Computed values

[PBE0-D3(BJ)] gaseous AsMe2(tBu): shortest As-C distance (centre to ligand) = 1.963 Å, longest As-C distance (centre to ligand) = 2.005 Å, intrinsic atomic orbital charge on the central As = 0.51 e, Bader charge on the central As = 0.86 e
[PBE0-D3(BJ)] gaseous AsMe2(NMe2): shortest As-C distance (centre to ligand) = 1.956 Å, longest As-C distance (centre to ligand) = 1.970 Å, As-N distance (centre to ligand) = 1.858 Å, intrinsic atomic orbital charge on the central As = 0.69 e, Bader charge on the central As = 1.11 e
[PBE0-D3(BJ)] gaseous AsMe2(CF3): shortest As-C distance (centre to ligand) = 1.958 Å, longest As-C distance (centre to ligand) = 2.007 Å, intrinsic atomic orbital charge on the central As = 0.53 e, Bader charge on the central As = 0.94 e